[r²SCAN+rVV10] amorphous Ta2O5 with 4.7 OH per nm², reaction O-H* + HfCl4 → O-HfCl3* + HCl at a full inhibitor layer of acetylacetone (enol) (bound by Hacac + OH* → C5H7O2* + H2O; 3.1 per nm²), less one molecule per cell,, 1.27 nm² cell (remark: not checked against measurements; from a constrained structure, not a true saddle; one patch of a glass that a learned potential made; the slab has a lower form): ETS relative to the separated reactants = -1.72 eV, activation barrier from the adsorbed state = 0.86 eV, increase in TS energy caused by the inhibitor, relative to the uninhibited surface, each at its best site = -0.34 eV
[r²SCAN+rVV10] a free-standing (100) film of 8 cation layers cut from tetragonal (P42/nmc) Hf0.5Zr0.5O2, indexed on a 3.6 × 3.6 × 5.2 Å cell, Hf and Zr in alternate planes, with 2 H2O taken up on each face per 37 Å² cell (remark: not checked against measurements): Δd_1,2/d_bulk (cation layers counted from the surface, average of both surfaces) = -17.2 %, Δd_2,3/d_bulk (cation layers counted from the surface, average of both surfaces) = 12.2 %, Δd_3,4/d_bulk (cation layers counted from the surface, average of both surfaces) = -6.4 %, Δd_4,5/d_bulk (cation layers counted from the surface, average of both surfaces) = 5.7 %